## SiH4 on the chlorinated monoclinic HfO2 (-111) surface (Cl: 2.3 terminal, 6.9 bridging per nm²), undissociated, 0.76 molecules/nm²
r2SCAN+rVV10 results
net Bader charge of the adsorbate: 0.01 e
ΔE_vac on adsorption: -0.02 eV

## gas-phase reaction Ga(tBu)3 → GaH(tBu)2 + Me2C=CH2
r2SCAN-D4//PBE0-D3(BJ) results
remark: the same calculation in ωB97M-V missed its lab check
ΔH‡ (298 K), one step: 125.5 kJ mol⁻¹

## Rh (Fm-3m), adsorbed atomic O on the (111) surface, unreconstructed, with the A step (close-packed, with a square microfacet), on the vicinal (557) surface with terraces 13.1 Å wide, one O per 8.0 Å of step, with O in the terrace's middle, in an hcp hollow, bonded to 3 Rh of the terrace
r2SCAN+rVV10 on rescaled PBEsol geometries results
remark: not checked against measurements; run without spin, though the metal is nearly magnetic
E − E(most stable terrace site): 0.10 eV

## N(CH3)4⁺-assisted Si–Ge cleavage by aqueous OH⁻ in the Si(GeH3)(OH)2-GeH3 model of SiGe, 3 extra explicit H2O, [preassociated etchant] = 1 M, associative mechanism
ωB97M-V/SMD//B3LYP-D4 results
remark: this method missed its lab check
product complex (PC) electronic energy relative to infinitely separated reactants: -178.7 kJ mol⁻¹

## one K atom on a substrate-free 1H-MoS2 single layer with an isolated S vacancy in the upper atomic plane of S, landing site when arriving from above
r2SCAN+rVV10 results
remark: this method missed its lab check
z coordinate relative to the sheet's mid-plane: 3.26 Å

## 180° ferroelectric domain wall lying in the (31-40) plane of wurtzite CdS, IDB* wall with one kink per 3.5 unit cells, moving by kink propagation, +3% biaxial strain in the basal plane
HSE06 on r2SCAN+rVV10 geometries results
remark: not checked against measurements; small changes of the gap are unreliable
theoretical band gap Eg (of a single domain, on the supercell's k-mesh): 2.05 eV
theoretical band gap Eg (with the walls, on the supercell's k-mesh): 2.05 eV
ΔE_VBM relative to a single domain: 0.02 eV
CBO relative to a single domain: 0.02 eV

## a-In-Ga-O (In:Ga = 1:1) containing an F_i defect, site of a threefold-coordinated fluoride anion at charge -1, F–In distances of 2.21, 2.32 and 2.39 Å, Fermi energy at the conduction band edge, with respect to ½F2
DD-PBE0 results
remark: a learned potential made the glass; not checked against measurements; one site in one model
E_f (q = -1): -3.51 eV

## Ca/Ta co-doped rocksalt GaN with 16.7% Ca and 8.33% Ta on the cation sites, zero stress, one Ga36Ca8Ta4N48 special quasirandom structure (SQS)
r2SCAN+rVV10 results
remark: this method missed its lab check
energy above the wurtzite phase: 455.3 meV per formula unit

## amorphous In-Ga-Zn oxide (In:Ga:Zn = 5:1:6), H atom (of a hydroxyl; nearest O at 0.984 and 1.99 Å; its O has Ga at 2.05 Å (which has 5 O), Zn at 2.12 Å (5 O), In at 2.22 Å (5 O)) at interstitial H (charge +1; as a hydroxyl; nearest metals Zn at 2.6 Å, Ga at 2.7 Å, Zn at 2.8 Å, Zn at 2.8 Å and In at 2.9 Å)
HSE06 on r2SCAN geometries results
remark: such values missed their lab check, which had only other elements; a learned potential made the glass
electric quadrupole coupling constant C_Q of the ²H nucleus: 0.242 MHz
EFG asymmetry parameter η: 0.03

## β-molybdenum disilicide (P6222, no. 180), Sn incorporated on the Si sublattice
r2SCAN with HSE06 band edges results
remark: this method missed its lab check
only thermodynamically stable charge state: 0.00 e

## amorphous InGaZnO4 with 6.9 OH per nm², HfCl4 adsorbed on a full inhibitor layer of aniline (bound by aniline + OH* → C6H6N* + H2O; 4.3 per nm²), 1.16 nm² cell, gas at 10 Pa
transition-state theory on r2SCAN+rVV10 results
remark: not checked against measurements; one patch of a glass that a learned potential made; the slab has a lower form; with estimated vibrations
log10 of the equilibrium site occupancy (fraction of sites) by the intact molecule at 250 °C, neglecting reactions: -8.0

## shorted FeCAP made of (001)-oriented Pca21 Hf0.5Zr0.5O2 and Ir(111) electrodes, 8-cation-layer film, cation-ordered, fcc Ir electrodes strained to the film's lattice, monodomain, sharp interfaces, polarization referenced to the cubic fluorite phase
TASK on r2SCAN+rVV10 geometries results
remark: the same calculation in r2SCAN+rVV10 missed its lab check; the electrode is strained by up to 6.7%; includes any change in the interface's bonding
electron barrier change ΔΦn upon polarization switching (away from the electrode minus toward it): -0.15 eV

## hydrogen interstitial close to the amorphous Al2O3/amorphous SiO2 interface, within amorphous SiO2, 3.5 Å off interface 2, attached to 1 O in charge state q = +1, to 2 Al in charge state q = -1
HISS results
remark: one site in one model; shallow levels aren't counted; its depth differs with its charge
stable charge state q at EF = EV (amorphous Al2O3): 1 e
stable charge state at the CBM of amorphous Al2O3: -1 e

## L12 scandium trialuminide, Au incorporated on the Al sublattice
PBEsol results
remark: not checked against measurements
minimum principal component of the elastic dipole tensor (positive = expansive): -1.4 eV
intermediate eigenvalue of the elastic dipole tensor (positive for lattice expansion): 1.1 eV
maximum eigenvalue of the elastic dipole tensor Pij (positive = expansive): 1.1 eV

## aluminum interstitial in amorphous MgSiO3, in charge state 0, mean value across supercells
r²SCAN results
remark: not checked against measurements; a learned potential made the glass; charge or spin leaves the guest in some cells; may be too low, as a lower state was found
migration energy barrier to a distance of 10 Å, referenced to the lowest site: 3.63 eV

## single Co adatom on the Cu_0.75Si_0.25 top layer of Cu(111)
r2SCAN+rVV10 results
remark: the added element's arrangement is assumed
adatom–Si bond length (shortest) at the most stable site: 2.23 Å
adatom z coordinate at its ground-state site, with the clean surface's topmost atom at z = 0: 1.68 Å
atoms-in-molecules (AIM) charge at the lowest-energy site: 0.04 e
magnitude of the adatom's Hirshfeld magnetic moment (spin only) at the lowest-energy site: 1.99 Bohr magnetons